Computed values

isolated slab with 6 metal-atom layers built from bulk P21/c Hf<sub>0.5</sub>Zr<sub>0.5</sub>O<sub>2</sub> in the (-111) orientation, Hf and Zr in alternate planes, with 2 H2O taken up on each face, doped with 2 Y for Hf and 1 O vacancy per 44 Å² cell, dopants in the middle layers by r2SCAN+rVV10 (remark: not checked against measurements; sensitive to the arrangement of H) → mean Δ bond vector, doped vs undoped, cation layer 1 from the face with the higher undoped vacuum level 0.07 angstrom, mean Δ bond vector, doped vs undoped, cation layer 2 from the face with the higher undoped vacuum level 0.13 angstrom, mean Δ bond vector, doped vs undoped, cation layer 3 from the face with the higher undoped vacuum level 0.34 angstrom, mean Δ bond vector, doped vs undoped, cation layer 4 from the face with the higher undoped vacuum level 0.27 angstrom, mean Δ bond vector, doped vs undoped, cation layer 5 from the face with the higher undoped vacuum level 0.03 angstrom, mean Δ bond vector, doped vs undoped, cation layer 6 from the face with the higher undoped vacuum level 0.01 angstrom
adsorbate-free Ir(111), reaction MoCl5 → MoCl4* + Cl* (dissociative adsorption), 1.02 nm² surface cell by r2SCAN+rVV10 → TS bond length of the Mo–Cl bond that is cleaved 3.01 angstrom, lower limit of the transition-state imaginary frequency 60 cm-1
breaking of the Si-Ge bond in a cluster model of SiGe, SiF<sub>3</sub>-Ge(GeH<sub>3</sub>)<sub>3</sub>, on reaction with HF<sub>2</sub>⁻ in the aqueous phase, associative pathway, 3 additional explicit waters, etchant concentration 1 mol/L by ωB97M-V/C-PCM//B3LYP-D4 (remark: this method missed its lab check; the change with temperature is unreliable; rough, as its top isn't a saddle; ωB97M-V's barriers for Ge and SiGe are far above those from measured etch rates) → decadic logarithm of the Eyring–Polanyi rate per bond in s⁻¹ at 80 °C with etchant at 1 mol dm⁻³ 5.2
elementary step AlH<sub>2</sub>(N(CH<sub>3</sub>)<sub>3</sub>)* → AlH<sub>2</sub>* + N(CH<sub>3</sub>)<sub>3</sub>* over the Al/Ru-terminated RuAl(110) slab by r2SCAN+rVV10//rev-vdW-DF2 (remark: the same calculation in rev-vdW-DF2 missed its lab check; the slab's lower magnetic state isn't used) → activation barrier relative to the adsorbed reactant 1.84 eV
exchange reaction SiH<sub>3</sub>N(CH<sub>3</sub>)<sub>2</sub>(g) + SiCl(CH<sub>3</sub>)<sub>3</sub>(g) → SiH<sub>2</sub>ClN(CH<sub>3</sub>)<sub>2</sub>(g) + SiH(CH<sub>3</sub>)<sub>3</sub>(g) by ωB97M-V//ωB97X-D3(BJ) (remark: not checked against measurements) → activation enthalpy at 298 K relative to the separated reactants on the singlet surface 158.2 kJ/mol
amorphous phase of In-Ga-Zn-O with 2:3:1 cation stoichiometry, O atom (neighbours Ga at 1.85 Å (which has 3 O), Ga at 1.92 Å (5 O), In at 2.30 Å (5 O); 2.5 Å from the defect) at an O vacancy with one H 2.3 Å away (charge 0; as H on metal; the missing O was bonded to 2 In and 1 Ga; the metals nearest to the vacant site are Ga at 1.7 Å, In at 1.8 Å, In at 2.5 Å, Ga at 2.9 Å and Zn at 3.1 Å) by LAK on r2SCAN geometries (remark: a learned potential made the glass; this form is never the stable one in HSE06) → N<sub>s</sub>↑ − N<sub>s</sub>↓ in the atom's PAW sphere 0.005 electrons, α minus β p-electron population in the atom's PAW sphere 0.035 electrons
vacant O site near the amorphous HfO<sub>2</sub>/monolayer WSe<sub>2</sub> interface, interface 1, depth 5.2 Å into a-HfO<sub>2</sub>, 4 hafnium neighbors by HISS (remark: one site in one model; a metastable level in HSE06; the same calculation in HSE06 missed its lab check) → CTL (+1/0) referenced to the VBM of single-layer WSe<sub>2</sub> 1.26 eV
Mo_Al substitutional defect at the coincidence-site interface of RuAl(110) and Ta-terminated WC-structured TaN(0001), substituting for Al 3.4 Å from the interface plane, one solute atom per 1.51 nm², matched at 6:10 surface cells, rotated by 24.7°, TaN strained by 1.6% and -0.5% by r²SCAN (remark: not checked against measurements; an idealized interface, with no sites tried inside the TaN) → bulk-to-segregation-site energy difference for the solute, substitutional in bulk RuAl as reference (negative = exothermic segregation) 0.38 eV
hydroxylated monoclinic HfO<sub>2</sub>(-111) surface bearing 2.3 terminal OH and 2.3 bridging OH per nm², reaction O-SiH(NMe2)2* + H2O → O-SiH(NMe2)(OH)* + HNMe2 (co-reactant's ligand exchange; following O-H* + SiH(NMe2)3 → O-SiH(NMe2)2* + HNMe2; the grafted Si is bonded to one O of the surface), 1.31 nm² supercell by r2SCAN+rVV10 → E<sub>HOMO</sub> (slab, vs. vacuum, before reaction) -5.19 eV, pre-reaction slab LUMO (vs. vacuum) -1.62 eV, Δμ<sub>z</sub> per cell at the TS relative to the surface before reaction (z along the outward normal) 0.05 e Å
reaction Ru(CH2CHCH2)2(cod)* → Ru(CH2CHCH2)2* + cod* on Ru(0001) precovered with 7.5 CO per nm², 1.59 nm² cell, cod: 1,5-cyclooctadiene by RPBE//rev-vdW-DF2 (remark: only an estimate, as no saddle converged; the clean surface's value is doubtful) → E<sub>TS</sub>(covered) − E<sub>TS</sub>(clean), both relative to the gas phase 2.40 eV
rhodium aluminide (space group Pm-3m, No. 221), vacancy-mediated vanadium diffusion, replacing rhodium, with a rhodium-site vacancy as its partner by optB86b-vdW on r2SCAN geometries (remark: not checked against measurements; an upper bound; activation energies built on it missed their lab check) → E<sub>m</sub> (3D) 3.38 eV, E<sub>saddle</sub>,max (solute hops) − E<sub>min</sub> (solute–vacancy pair) 3.15 eV
clean Si<sub>0.5</sub>Ge<sub>0.5</sub>(100)-p(2×2) with buckled dimers, reacted GaEt3 (split into C4H10Ga (on Ge) and C2H5 (on Si)), adsorbate coverage of 0.82 per nm² by r2SCAN on r2SCAN+rVV10 geometries (remark: one random arrangement of the alloy; other products may be lower) → vacuum level with the adsorbate relative to that of the adsorbate-free surface -0.65 eV
diamond (carbon), beryllium–oxygen defect pair (BeC–OC), net magnetization 1 μB (q = -1), 0 μB (q = -2) by HISS (remark: this method missed its lab check) → double acceptor level (-/2-) above E<sub>v</sub> 5.09 eV, double acceptor level (-/2-) below E<sub>c</sub> 0.93 eV
boron nitride (space group F-43m, No. 216), magnesium interstitial defect (Mg<sub>i</sub>), charge-neutral by PBEsol (partly with r2SCAN force constants) + T-matrix and Boltzmann transport (remark: the same calculation in r2SCAN missed its lab check; from a small supercell, whose images affect the defect strongly) → lattice thermal conductivity at 300 K for a defect concentration of 1 × 10¹⁷ cm⁻³ 864 W m-1 K-1, κ<sub>ph</sub> (T = 300 K, n<sub>def</sub> = 1 × 10¹⁸ cm⁻³) 825 W m-1 K-1, lattice heat conductivity for 1 × 10¹⁹ defects per cubic centimeter at 300 K 612 W m-1 K-1, phononic thermal conductivity at 300 K with 1 × 10²⁰ defects per cubic centimeter 263 W m-1 K-1
N_O with added H near the a-Al<sub>2</sub>O<sub>3</sub>/a-InGa<sub>3</sub>Zn<sub>2</sub>O<sub>8</sub> interface, z = 6.3 Å into amorphous InGa<sub>3</sub>Zn<sub>2</sub>O<sub>8</sub>, with z = 0 at interface 1 by r²SCAN (remark: one site in one model; includes a wider rearrangement of the stack; its depth differs with its charge; not checked against measurements) → dissociation energy for release of a free H atom, defect charge q = +2 in both initial and final states 3.75 eV
amorphous InGaZnO4 (cooled at 3 K/ps), O atom (bonded to 2 In and 1 Ga; 3.73 Å from the defect) at an O vacancy (charge +2; the missing O was bonded to 1 Ga and 2 Zn; nearest metals Zn at 2.2 Å, Ga at 2.7 Å, Zn at 2.8 Å, Zn at 3.0 Å and Ga at 3.5 Å) by HSE06 on r2SCAN geometries (remark: such values missed their lab check; a learned potential made the glass; includes a lasting rearrangement of the glass) → electric quadrupole coupling constant C_Q of the O-17 nucleus 4.81 MHz
extra H atom at an interstitial site near the amorphous Al<sub>2</sub>O<sub>3</sub>/amorphous Si<sub>3</sub>N<sub>4</sub> interface, 4.6 Å deep in the amorphous Al<sub>2</sub>O<sub>3</sub> measured from interface #1, number of bonds: 1 to O for charge +1 e, 1 to Al for charge -1 e by HSE (remark: one site in one model; a metastable level; the H stays a proton, with its electrons on the stack's own atoms; its depth differs with its charge; this method missed its lab check; includes rebonding) → ΔQ (+1/0) 7.7 amu^½ Å
the reaction HCOOH* → HCO* + OH* on Mo(321) precovered with 2.4 (Cp) per nm², 1.67 nm² cell by harmonic transition-state theory on optB88-vdW//rev-vdW-DF2 (remark: the same calculation in rev-vdW-DF2 missed its lab check on clean surfaces' barriers; the layer has a lower arrangement that the search missed) → 200 °C forward rate constant, log10(k/s⁻¹) 12.5, 300 °C forward rate constant, log10(k/s⁻¹) 12.7, 400 °C forward rate constant, log10(k/s⁻¹) 12.8
Sn-doped 2H-WSe<sub>2</sub> (P63/mmc) with 4.17% of W sites substituted (6.7×10²⁰ cm⁻³), bulk layered host, neutral dopant superlattice, pristine r2SCAN+rVV10 lattice constants, dopant site symmetry -6m2, without spin-orbit coupling by LAK on r2SCAN+rVV10 geometries (remark: not checked against measurements; another form is close in energy, and other methods may prefer it; one dopant per cell can't show mixed charge states) → number of free carriers per dopant atom in the host bands 0.00
6-cation-layer rutile (P42/mnm) TiO<sub>2</sub>(110) slab in vacuum, p(2×1), clean surfaces, 1 Ge on Ti sites per 38 Å², dopants in the top cation layer by PBEsol on r2SCAN+rVV10 geometries (remark: the same calculation in r2SCAN+rVV10 missed its lab check) → segregation energy of Ge from the film's middle, negative if favorable -0.069 eV per Ge
In-P bond breaking by H2O in the water-solvated In(OH)<sub>2</sub>(H<sub>2</sub>O)-PH<sub>2</sub> cluster model of InP, hydrolysis in pure H₂O, 3 explicit waters in addition to the reactants by LC-ωPBE-D3(BJ)/SMD//B3LYP-D4 (remark: this method missed its lab check; the change with temperature is unreliable; the metal has fewer neighbors than in many solids, so may react far more easily than its film; the metal may hold too few waters; ωB97M-V's barriers on metals are below measured ones) → log10 of the Eyring rate constant per bond (s⁻¹) in pure water at 80 °C 0.8, log10 of the Eyring rate constant per bond (s⁻¹) in pure water at 160 °C 1.3
breaking of the Si-Ge bond in a cluster model of SiGe, SiH<sub>2</sub>(OH)-Ge(SiH<sub>3</sub>)<sub>3</sub>, on reaction with HF<sub>2</sub>⁻ in the aqueous phase, associative pathway, 3 additional explicit waters, etchant concentration 1 mol/L by ωB97M-V/C-PCM//B3LYP-D4 (remark: this method missed its lab check; no saddle was found, so a constrained structure stands in for it) → free energy of the Si–F bond-forming transition state TS1 relative to the isolated reactants at 25 °C 40.1 kJ/mol
Si(OH)<sub>3</sub>-Si(GeH<sub>3</sub>)<sub>3</sub> + HF reaction in water (Si-Si cleavage, SiGe cluster model), explicit solvation by 3 further H2O, 1 mol dm⁻³ etchant, associative mechanism as an alternative to the lowest route found by ωB97M-V/C-PCM//B3LYP-D4 (remark: this method missed its lab check) → Gibbs free energy barrier at 25 °C (largest rise from the reactants or any preceding minimum) 77.2 kJ/mol
amorphous phase of In-Ga-Zn-O with 2:1:1 cation stoichiometry, In atom (neighbours O at 2.08, 2.18, 2.21, 2.28 and 2.31 Å; H at 2.02 Å; nearest metal Zn at 2.96 Å; 2.02 Å from the defect) at an O vacancy with one H 2.0 Å away (charge 0; as H on metal; the missing O was bonded to 2 In and 2 Zn; the metals nearest to the vacant site are In at 2.1 Å, In at 2.2 Å, Zn at 2.2 Å, Zn at 2.4 Å and Zn at 3.4 Å) by HSE06 on r2SCAN geometries (remark: a learned potential made the glass; it may ionize in a larger cell; this form is never the stable one in HSE06) → N<sub>s</sub>↑ − N<sub>s</sub>↓ in the atom's PAW sphere 0.009 electrons, α minus β p-electron population in the atom's PAW sphere 0.008 electrons, local d spin magnetization in the PAW sphere 0.002 electrons